First-principles data

We ran DFT-r2SCAN on La migration by the vacancy mechanism in HfB2 (P6/mmm) (on Hf's site, paired with a vacancy of Hf) and found that its lanthanum Bader net charge in the minimum-energy state is 1.22 e, its local magnetic moment on La in the most stable configuration is 0 μ_B, its relaxation volume in the lowest-energy state is 9.8 Å3, its shortest La–B interatomic distance in the most stable configuration is 2.56 Å and its shortest La–Hf interatomic distance in the most stable configuration is 3.08 Å.

We ran HSE06 on r2SCAN geometries on an O atom (bonded to 1 Ga and 2 Zn; 2.21 Å from the defect) at an O vacancy holding two H (charge +2; as one H on metal and a hydroxyl; the missing O was bonded to 2 Ga and 1 Zn; nearest metals Ga at 1.7 Å, Zn at 2.0 Å, Ga at 2.9 Å, Zn at 3.0 Å and Ga at 3.3 Å) in amorphous ternary oxide containing gallium and zinc in a mole ratio of 1 to 5 (remark: such values missed their lab check; a learned potential made the glass; the sign means little, as η is near 1) and found that its ¹⁷O quadrupolar coupling constant C_Q is -4.48 MHz.

We ran DFT-r2SCAN on the 96 O atoms in amorphous ternary oxide containing gallium and zinc in a mole ratio of 2 to 1 (sample 4, generated by quenching, no defect introduced) (remark: not checked against measurements; a learned potential made the glass) and found that its average initial-state O 1s binding energy shift of the 4 atoms coordinated by 2 Ga, relative to the average over all O atoms is -0.60 eV, its initial-state O 1s BE shift vs. the overall O mean, averaged over the 48 atoms with 2 Ga and 1 Zn nearest neighbors is -0.05 eV, its initial-state O 1s BE shift vs. the overall O mean, averaged over the 4 atoms with 2 Ga and 2 Zn nearest neighbors is 0.49 eV, its average initial-state O 1s binding energy shift of the 21 atoms coordinated by 3 Ga, relative to the average over all O atoms is 0.14 eV, its initial-state O 1s BE shift vs. the overall O mean, averaged over the 11 atoms with 1 Ga and 2 Zn nearest neighbors is -0.42 eV and its initial-state O 1s BE shift vs. the overall O mean, averaged over the 5 atoms with 1 Ga and 3 Zn nearest neighbors is 0.60 eV.

When the loss of one Br atom from adsorbed Hf(NH3)Br to the Hf/N-terminated HfN(100) surface, leaving Hf(NH3)* and Br* is calculated with harmonic transition-state theory on r2SCAN+rVV10//rev-vdW-DF2 (remark: the same calculation in rev-vdW-DF2 missed its lab check on barriers), the log10 kf(200 °C) in s⁻¹ is 6.9, the log10 kf(300 °C) in s⁻¹ is 7.8 and the log10 kf(400 °C) in s⁻¹ is 8.4.

When a slab model of the tetragonal Hf0.5Zr0.5O2 (101) surface (P42/nmc, free-standing, 6 cation layers) ((hkl) relative to a 3.6 Å × 3.6 Å × 5.2 Å cell, planes alternately Hf and Zr, adsorbate-free, 1 Ca on Hf sites with 1 V_O per 45 Å² cell, dopants one cation layer below the surface) is calculated with r2SCAN on r2SCAN+rVV10 geometries (remark: the same calculation in r2SCAN+rVV10 missed its lab check; the doped film is only metastable; the doped film is only metastable with the dopants in the middle; includes a rearrangement of a face with the dopants in the middle), the ΔE_seg(Ca) relative to the middle of the film, < 0 if favorable is -0.843 eV per Ca.

When germanium-site scandium (Sc_Ge) in argutite (GeO2) (charge-state-specific ground-state geometry) is calculated with DFT-HSE06 (remark: not checked against measurements), the (0/−) charge transition level above the VBM is 0.24 eV, the pressure coefficient of the (0/-1) transition level relative to the valence band maximum is -5 meV/GPa and the shift per unit pressure of the (0/-1) trap depth measured from the conduction band edge, EC − ET is 57 meV/GPa.

When a calcium–magnesium defect pair (Ca_Ga–Mg_Ga) in wurtzite GaN (charge -1, spin 1/2, about Cs symmetry, nucleus: Ca with 4 N at 2.21 to 2.26 Å, part of the defect, 2.23 Å from the atom with the most spin) is calculated with DFT-HSE06, the ⁴³Ca quadrupolar coupling constant CQ is -3.01 MHz, the EFG asymmetry parameter η is 0.50, the atomic spin population (Voronoi partitioning) is 0.047 electrons, the s-orbital spin population in the atom's PAW sphere is 0.008 electrons, the l = 1 component of the spin population in the atom's PAW sphere is 0.012 electrons and the d-projected spin magnetization within the atom's PAW sphere is 0.029 electrons.

We ran DFT-HSE06 on an interstitial C atom close to the interface between Al2O3 and 4H-SiC(0001) (3.6 Å into the 4H-SiC from interface 2, the C face, (000-1), of 4H-SiC against Al2O3, bonded to 1 C + 3 Si at charge +2, bonded to 1 C + 3 Si at charge -2) (remark: one site in one model) and found that its total spin magnetic moment (q = +1) is 1 μ_B, its nearest-neighbour distance of the C atom (C–C), q = +1 is 1.352 Å, its IAO-based partial atomic charge on C at total charge +1 is -0.68 e and its largest Hirshfeld-projected spin on any one atom, an C atom, charge state +1 is 0.30 μ_B.

We ran HSE06 ΔSCF on r2SCAN+rVV10 geometries on a C atom (in C2H6N; bonded to 3 H and N; one of 2 alike) of the adsorbed product of the step Hf(NMe2)3* → Hf(NMe2)2* + NMe2* (earlier: Hf(NMe2)4 dissociates at its bond to NMe2) on p(2×2) asymmetric-dimer reconstruction of clean Ge(100) (surface coverage 0.78 nm⁻²) (remark: not checked against measurements; the product may have lower forms) and found that its core-level C 1s binding-energy shift relative to C bonded to 3 H and N in gaseous Hf(NMe2)4, a mean over 8 such atoms is -0.83 eV.

We ran HSE06 ΔSCF on r2SCAN+rVV10 geometries on a C atom (in C10H10Ni; bonded to H and 2 C, and to Si of the surface) of reacted NiCp2 (turned into C11H13Ni (with CH3 from the slab, on Si)) on trimethylsilylated α-cristobalite SiO2(101) (2.4 OSiMe3/nm², 2.4 OH/nm²) (surface coverage 0.61 nm⁻²) (remark: not checked against measurements; one of several forms of this termination; other products may be lower) and found that its C 1s CLS relative to C coordinated to 4 H in an isolated CH4 molecule is -2.24 eV.

When an ordered monolayer of the phosphonic acid C12H27O3P (R-PO(OH)2 → RPO3H* + ½ H2, R = dodecyl) on clean ruthenium (0001) surface (surface density 4.54 molecules per nm², 2 in each cell) is calculated with BEEF-vdW on rev-vdW-DF2 geometries (remark: not checked against measurements), the monolayer formation energy per molecule from the uncoated substrate and the vapor (negative values favorable) is -2.08 eV and the work function of the unfunctionalized surface is 5.23 eV.

When the etch step *ZnF + HF(g) → *ZnF-F + H (on 1 S) (HF splitting its H-F bond; once the site has reacted with 1 HF) on bare zinc-blende ZnS(110) (1.22 nm² cell) is calculated with HSE06-D3(BJ)//r2SCAN+rVV10 (remark: not checked against measurements; a barrierless path may exist; a higher saddle may lie on the way; the saddle covers only a later part of the step; the saddle covers only part of the step), the activation barrier in the reverse direction is 0.20 eV.

We ran r2SCAN + T-matrix and Boltzmann transport on aluminum-site hafnium (Hf_Al) in alpha-Al2O3 (q = -1, without phonon-carrier scattering, orientational average) (remark: this method missed its lab check on dopants that give free carriers; the defect's scattering is probably a little low; may not be converged in the phonon mesh) and found that its κ_lat(300 K) at a defect concentration of 1×10¹⁷ cm⁻³ is 39.5 W/mK, its κ_lat(300 K) at a defect concentration of 1×10¹⁸ cm⁻³ is 38.9 W/mK, its lattice thermal conductivity at 300 K for a defect concentration of 1 × 10¹⁹ cm⁻³ is 35.5 W/mK, its phonon thermal conductivity at 300 K and a defect density of 1 × 10²⁰ cm⁻³ is 23.5 W/mK and its κph (T = 300 K, n_def = 1 × 10²¹ cm⁻³) is 9.06 W/mK.

We ran optB88-vdW//rev-vdW-DF2 on the decomposition CHCHCC* → C2H2* + C2* on Si/Ti-terminated C54-structured TiSi2(131) (axes a < b < c) (remark: the same calculation in rev-vdW-DF2 missed its lab check) and found that its transition-state energy relative to the adsorbed reactant is 1.83 eV.

We ran rev-vdW-DF2 on the band of the symmetric Mo-O stretch of O bonded to Hf and Mo (one mode per cell) at the reacting site after the step O-H* + O-MoO2Cl* → (O)2MoO2* + HCl (earlier: MoO2Cl2 binds at O-H and loses Cl as HCl) on hydroxylated monoclinic HfO2(-111), with 2.3 terminal OH and 2.3 bridging OH per nm² (1.3 nm² cell) (remark: such values missed their lab check in r2SCAN+rVV10; other bonds also changed, which the equation doesn't show; the product may have lower forms) and found that its harmonic frequency ω is 813 1/cm.

When the transition state of the gas-phase abstraction MoCl4 + GeH3 → MoCl3 + GeH3Cl (quartet path) is calculated with ωB97X-D3(BJ), the absolute frequency of the imaginary mode is 171 1/cm, the length of the additional Mo-Ge bond between the two reactants is 2.85 Å, the Mayer bond index of the additional Mo–Ge bond joining the two reactants is 0.37, the total Hirshfeld charge of the reactant 1 fragment is -0.18 e and the Nα − Nβ on the first reactant fragment is 2.78.